DFT results

| Formula | Space group | System | Theory | Result |
|---|---|---|---|---|
| Sr2Cl2BrI | R3m | +2.4% biaxial strain in the (0001) plane | GGA-PBEsol | volume 33.8 Å³/atom |
| LaBa2SbO6 | #12 | - | SevenNet-0 (machine-learned potential) | volume 16.6 Å³/atom |
| Zn4Ni3Pt | #146 | - | GGA-PBE | density of states within about 0.2 eV of the Fermi level 0.489 states/eV per atom |
| WTi | #65 | -1% equibiaxial strain in (001) | GGA-PBE | volume 16.0 Å³/atom |